Computed values

PBEsol gives a neutral Ge vacancy in ordered Ti₂Ge₀.₅Si₀.₅ [#124] (24-atom cell) a density of states N(E) averaged over approximately EF ± 0.4 eV of 0.795 states/eV per atom.
HSE06 gives a Mg dopant on a Sc site in Sc₂MoGa₅ [#107] (1 in 8) a density of states N(E) averaged over approximately EF ± 0.4 eV of 0.295 states/eV per atom.
HSE06 predicts that a P dopant on an O site in Sr₂OBr₂ [#72] (1 in 6) (remark: doubtful: differences from other cells or methods may come from unequal k-meshes, smearings or other settings) has a largest local magnetic moment (spin contribution) of 0.635 μ_B.
TM gives a free-standing 2D crystal of CuAsO₂ an E_vac − E_VBM of 4.5 eV.
HSEsol gives tristrontium dibismuthide(112̄0) [#164] (14.1 Å film) a conduction band minimum below the vacuum level of 3.0 eV.
MS-B86bl predicts that Nb₅Se₄ [#87] has a density of states N(E) averaged over approximately EF ± 0.4 eV of 0.527 states/eV per atom.
PBEsol gives a neutral Nb antisite on the Ti site in TiNb₂Pt [#131] (32-atom cell) a density of states N(E) averaged over approximately EF ± 0.4 eV of 0.901 states/eV per atom.
r2SCAN gives CoNiAuAgSn₄ [#8] an enthalpy of formation of 0.0 eV per atom.
r2SCAN predicts that a Ge dopant on a Si site (6-fold site) in Hf₂Ni₁₂Si₇ [#147] (1 in 14) has an energy of substitution of 0.4 eV.
r2SCAN+D3(BJ) predicts that a free-standing 2D crystal of SbSe [#12] (1 layer) has an energy of cleavage of 0.4 J/m².
HSE06+D3(BJ) predicts that a Zn dopant on a Cu site in CuAu-ordered copper aluminum diselenide [#115] (1 in 8) has a calculated largest Eg near the Fermi energy of 1.893 eV and a calculated energy of the lowest unoccupied state relative to the highest occupied state of 0.000 eV. When undoped CuAlSe2 (chalcopyrite, I-42d) is measured, the band gap is 2.7 eV (direct).
PBEsol predicts that SrPb₃Zr₄Se₁₂ [#6] has an enthalpy of formation of -1.1 eV per atom.
HSE06 predicts that Co₆Pd₂FeNi [#38] (remark: doubtful: it includes the strain energy of another functional's geometry) has an enthalpy of formation of 0.0 eV per atom.
BEEF-vdW predicts that Pb substituting for As (site 4 of 4) in Hf2Zr2Ni3As8 [P-4m2] (6.25% Pb) has a density of states N(E) averaged over approximately EF ± 0.4 eV of 0.485 states/eV per atom.
r2SCAN+D3(BJ) predicts that an I dopant on a S site (4-fold site) in Bi₂OS₂ [#67] (1 in 12) (remark: doubtful: the cell, or its vacuum, may be too small for this result) has an avg. dopant–NN distance (4 neighbors) of 3.042 Å.
r2SCAN predicts that Y₅Ag₂In [#140] has an a of 8.037 Å and a unit-cell parameter c of 13.50 Å.
r2SCAN+rVV10 predicts that a Ga dopant on a Zn site (site 4 of 4) in MgZn₂O₃ [#156] (1 in 16) (remark: doubtful) has an energy of substitution of 0.1 eV.
PBEsol gives a neutral Ir vacancy in TaMoIr2Co4 [Amm2] (32-atom cell) (remark: doubtful: the cells may be in different spin or electronic states, so their differences needn't come from the stated change) a spin polarization around the Fermi energy of -3.66 % and a total spin moment ms of the cell of 1.974 μ_B.
LDA gives a neutral Ir-on-Sn antisite (4-fold site) in CaIr2Sn2 [P4/nmm] (30-atom cell, from the pure elements) (remark: doubtful: it includes the strain energy of another functional's geometry) a defect formation energy of 1.5 eV.
r2SCAN predicts that Ba₂ZnNAs [#11] has a cell volume per atom of 26 Å³/atom.
r2SCAN gives an Ag dopant on a Pt site in LaPt₄Au₈ [#139] (6.25% Ag) an a of 9.235 Å, a unit-cell parameter c of 5.671 Å, an avg. dopant–NN distance (10 neighbors) of 2.803 Å and an atomic volume change ΔΩ/Ω0 of 0.203 %.
PBEsol gives Cs2Rb2Cd4Sb3As [I4mm] an enthalpy of formation of -0.4 eV per atom.
r2SCAN gives the (100) surface of MgBeSn2As4 [I-4] (11.6 Å film) a conduction band minimum below the vacuum level of 3.9 eV.
LDA gives Zn₆Se₅Te(101̄0) [#157] (12.1 Å film) a calculated smallest valence-to-conduction band gap at the same k-point of 1.589 eV.